* HBr/H:4H-SiC(000-1), with each top-layer C bonded to a single H, undissociated, 1.02 molecules/nm²: r2SCAN+rVV10 shortest non-bonded adsorbate H to surface H distance 2.15 Å, largest change in bromine-hydrogen bond length on adsorption 0.006 Å